First-principles data

Q: What does EAM (force field) give for TiNiCuAl [F-43m, #216] ((001) plane strained biaxially by -0.5%)?
A: The energy relative to the unstrained cell is -0.053 meV/atom and the mean in-plane stress, positive in tension is 0.136 GPa.

Q: What does r2SCAN meta-GGA give for Al2AsSb [P-4m2, #115] (+2.4% biaxial (001) strain at constant perpendicular cell length)?
A: The energy relative to the unstrained cell is 13.00 meV/atom and the mean in-plane stress, positive in tension is 3.168 GPa.